Computed values

PbGeO2, sheet by rev-vdW-DF2 -> ionization energy 4.88 eV